First-principles data

Formula	Symmetry	Method	Conduction-band effective mass [m0]
ZrVI6 (zirconium vanadium iodide)	P-31m, no. 162	r2SCAN+U+rVV10	2.50
CaCu2SnS4 (calcium copper tin sulfide)	I-42m, no. 121	DFT (r2SCAN)	0.27
MgZn4Co6O16 (magnesium zinc cobalt oxide)	Cm, no. 8	r2SCAN+U	2.70
BaZn2H6 (barium zinc hydride)	C2/m, no. 12	DFT (r2SCAN)	0.41